{"formula": "Ga2InP3", "sg": "Cm", "xc": "DFT (PBEsol)", "min. Ga–1NN distance [Å]": 2.347, "longest Ga bond length in the first coordination shell [Å]": 2.397}
{"formula": "Ga4Al2P3As3", "sg": "Cm", "xc": "DFT (PBE)", "min. Ga–1NN distance [Å]": 2.392, "longest Ga bond length in the first coordination shell [Å]": 2.491}
{"formula": "Mg10TlGa", "sg": "C2", "xc": "DFT (PBE)", "min. Ga–1NN distance [Å]": 3.049, "longest Ga bond length in the first coordination shell [Å]": 3.196}
{"formula": "AlGa3O6", "sg": "Cm", "xc": "DFT (PBE)", "min. Ga–1NN distance [Å]": 1.844, "longest Ga bond length in the first coordination shell [Å]": 2.122}
{"formula": "InGa2N3", "sg": "Cm", "xc": "DFT (PBE)", "min. Ga–1NN distance [Å]": 1.941, "longest Ga bond length in the first coordination shell [Å]": 2.057}
{"formula": "GaIn3N4", "sg": "Pm", "xc": "r2SCAN meta-GGA", "min. Ga–1NN distance [Å]": 1.951, "longest Ga bond length in the first coordination shell [Å]": 2.037}
{"formula": "B4Cr3Ga", "sg": "Pmmm", "case": "under biaxial strain of +1.2% in the (001) plane", "xc": "DFT (PBEsol)", "remark": "doubtful", "min. Ga–1NN distance [Å]": 2.232, "longest Ga bond length in the first coordination shell [Å]": 2.232}
{"formula": "Al2GaP3", "sg": "Cm", "xc": "DFT (PBE)", "min. Ga–1NN distance [Å]": 2.383, "longest Ga bond length in the first coordination shell [Å]": 2.394}
{"formula": "Ga3InN6Sc2", "sg": "Pm", "xc": "DFT (PBEsol)", "min. Ga–1NN distance [Å]": 2.073, "longest Ga bond length in the first coordination shell [Å]": 2.205}
{"formula": "CGaGeTa", "sg": "P3m1", "case": "under biaxial strain of +2% in the (0001) plane", "xc": "DFT (PBE)", "remark": "doubtful", "min. Ga–1NN distance [Å]": 2.029}